Computed values

DFT-PBE run on titanium niobium germanide (TiNbGe4) (space group F222), (1 1 0)-oriented surface, 6.6 Å thick film finished: density of states N(E) averaged over approximately EF ± 0.2 eV = 0.571 states/eV per atom